Computed values

r2SCAN shifted to the HSE06 gap predicts that magnesium scandium selenide spinel has a direct optical absorption coefficient α at λ = 589 nm of 0.047 per μm and a limiting efficiency of a 0.5-micrometre-thick solar cell based on the direct absorption spectrum of 12.1 %.
r2SCAN+U+rVV10 shifted to the HSE06 gap predicts that Cs2InCrCl6 [Fm-3m] has a direct optical absorption coefficient α at λ = 589 nm of 38 per μm and a limiting efficiency of a 0.5-micrometre-thick solar cell based on the direct absorption spectrum of 27.8 %.
r2SCAN+rVV10 shifted to the HSE06 gap predicts that ZnIn2Se4 [Fd-3m] has a direct optical absorption coefficient α at λ = 589 nm of 4.8 per μm and a limiting efficiency of a 0.5-micrometre-thick solar cell based on the direct absorption spectrum of 21.5 %.
r2SCAN+rVV10 shifted to the HSE06 gap predicts that Cs2BiCuBr6 [Fm-3m] has a direct optical absorption coefficient α at λ = 589 nm of 0.00 per μm and a limiting efficiency of a 0.5-micrometre-thick solar cell based on the direct absorption spectrum of 3.3 %.
r2SCAN shifted to the HSE06 gap predicts that CrPTe [P213] has a direct optical absorption coefficient α at λ = 589 nm of 26 per μm and a limiting efficiency of a 0.5-micrometre-thick solar cell based on the direct absorption spectrum of 20.4 %.
r2SCAN shifted to the HSE06 gap gives Ag4Cu6F19 [I23] a direct optical absorption coefficient α at λ = 589 nm of 27 per μm and a limiting efficiency of a 0.5-micrometre-thick solar cell based on the direct absorption spectrum of 23.3 %.
r2SCAN shifted to the HSE06 gap predicts that MgTiIrAl [F-43m] has a direct optical absorption coefficient α at λ = 589 nm of 22 per μm and a limiting efficiency of a 0.5-micrometre-thick solar cell based on the direct absorption spectrum of 21.0 %.
r2SCAN shifted to the HSE06 gap+SOC gives Cs2TlIrBr6 [Fm-3m] a direct optical absorption coefficient α at λ = 589 nm of 0.00 per μm and a limiting efficiency of a 0.5-micrometre-thick solar cell based on the direct absorption spectrum of 8.5 %.
r2SCAN shifted to the HSE06 gap predicts that Rb2LiCuCl6 [Fm-3m] has a direct optical absorption coefficient α at λ = 589 nm of 56 per μm and a limiting efficiency of a 0.5-micrometre-thick solar cell based on the direct absorption spectrum of 24.7 %.
r2SCAN shifted to the HSE06 gap predicts that BaMgGe [P213] has a direct optical absorption coefficient α at λ = 589 nm of 42 per μm and a limiting efficiency of a 0.5-micrometre-thick solar cell based on the direct absorption spectrum of 16.6 %.
r2SCAN+rVV10 shifted to the HSE06 gap predicts that HgCd3Te4 [P-43m] has a direct optical absorption coefficient α at λ = 589 nm of 7.1 per μm and a limiting efficiency of a 0.5-micrometre-thick solar cell based on the direct absorption spectrum of 31.5 %.
r2SCAN+rVV10 shifted to the HSE06 gap predicts that Ag3TaSe4 [P-43m] has a direct optical absorption coefficient α at λ = 589 nm of 0.00 per μm and a limiting efficiency of a 0.5-micrometre-thick solar cell based on the direct absorption spectrum of 3.9 %.